[r2SCAN+SOC] Ba2PdSn6 in P-3m1, #164, (10-10) facet, d_slab = 17.8 Å: E_vac − E_F = 2.96 eV